{"formula": "amorphous HfO2 with 6.7 OH per nm²", "case": "MoO2Cl2 adsorbed on a full inhibitor layer of 3-hexyne (bound by hexyne + H* → C6H11*; 2.5 per nm²), 1.19 nm² cell", "xc": "rev-vdW-DF2//r2SCAN+rVV10", "remark": "not checked against measurements; one patch of a glass that a learned potential made", "molecular adsorption energy (negative if bound) [eV]": -0.32}
{"formula": "hcp Ru", "case": "V_Ru–Ni_Ru center, in the lowest form on its migration path", "xc": "DFT (PBEsol)", "remark": "a rival form or path lies close; this method missed its lab check", "Ω_rel [Å^3]": -6.3}
{"formula": "baddeleyite (ZrO2)", "case": "Ge_Zr, charge -1, spin 1/2, about C1 symmetry, nucleus: O with 3 Zr at 2.10 to 2.20 Å, 2.47 Å from the atom with the most spin", "xc": "r2SCAN on HSE06 geometries", "remark": "this charge is never the stable one; in a test radical the isotropic part was over 25% off the all-electron value", "Fermi contact hyperfine coupling a_iso of ¹⁷O [MHz]": -36.1, "¹⁷O anisotropic HFCC A_aniso (A∥ = A_iso + 2A_aniso) [MHz]": -7.73}
{"formula": "hydroxylated α-cristobalite SiO2(101) (single silanols, 4.9 OH/nm²)", "case": "band of the bend of OH bonded to Hf and Si (mixed with the Si-O stretch of O bonded to Hf and Si; 2 modes per cell) at the reacting site after the step O-HfCl3* + NH3 → O-HfCl2(NH2)* + HCl (earlier: HfCl4 binds at O-H and loses Cl as HCl), 1.6 nm² cell", "xc": "rev-vdW-DF2", "remark": "not checked against measurements; the product may have lower forms", "IR band intensity per simulation cell (electric field along the surface normal) [km/mol]": 460}
{"formula": "InGaZnO4 (indium gallium zinc oxide)", "sg": "#10", "case": "V_In–Si_Ga center, Ga and Zn ordered in rows, charge -1, spin 1/2, on the In site with 6 O at a mean 2.19 Å, about C1 symmetry, nucleus: In with 6 O at 2.13 to 2.23 Å, 5.1 Å from the atom with the most spin", "xc": "hybrid DFT (HSE06)", "remark": "the isotropic part lacks core polarization", "principal ¹¹⁵In hyperfine coupling constant of smallest magnitude [MHz]": -5.87, "intermediate-magnitude principal value of the ¹¹⁵In hyperfine tensor [MHz]": -6.44, "principal ¹¹⁵In hyperfine coupling constant of largest magnitude [MHz]": -6.57}
{"formula": "Rh", "sg": "#225", "case": "in tension along [110], other stresses relaxed", "xc": "DFT (r2SCAN)", "volume change at 1% tensile strain [%]": 0.5, "volume change at 2.5% tensile strain [%]": 1.3, "volume change at 5% tensile strain [%]": 2.4, "volume change at 7.5% tensile strain [%]": 3.3, "volume change at 8.8% tensile strain [%]": 3.6, "volume change at 10% tensile strain [%]": 3.9}
{"formula": "thermal Mo ALD on Mo(110) using sequential pulses of CpMo(CO)2(allyl), O2 and CH3OH", "case": "doses: 10 Pa for 2 s then 100 Pa for 10 s then 100 Pa for 10 s, with 5 s purges", "xc": "a mean-field microkinetic model on RPBE//rev-vdW-DF2 (worse than guessing on published processes)", "remark": "this model missed its lab check; the precursor already loosens a ligand as it lands; the model has no sink for the precursor's carbon, so any that stays limits growth; saturation is unsure, as dense layers rebuild the surface; no growth of Mo, with solid Mo4O11 favoured; that may be false, as this functional puts deposition too far uphill", "net per-cycle Mo growth at 100 °C [atoms/nm²]": 0.00}
{"formula": "silicon (100)-(2×1) whose dimers each hold one OH and one hydrogen, with all OH on the same side of the row", "case": "etch step (*Si)2(*SiH)Si(OH) + H2O(g) → (*Si)2Si(OH)2 + *SiH2 (H2O breaking the Si-Si dimer bond), 1.18 nm² cell", "xc": "r2SCAN+rVV10", "remark": "not checked against measurements", "pre-reaction adsorption energy, negative for a bound state [eV]": -0.66, "reaction energy referenced to the separated reactants [eV]": -1.04}
{"formula": "surface reaction SiCl4_ads → SiCl3_ads + Cl_ads on CoSi2(110), Co/Si termination", "xc": "r2SCAN+rVV10//rev-vdW-DF2", "remark": "the same calculation in rev-vdW-DF2 missed its lab check; the saddle is mainly another motion than the bond's breaking", "activation barrier relative to the adsorbed reactant [eV]": 0.60, "transition-state level on the energy profile, with the gas-phase reactant as zero [eV]": 0.09}